Computed values

crystal  space group  theory  static dielectric constant for point-charge screening
InS3Sc  Cmc2_1  DFT-r2SCAN  11.4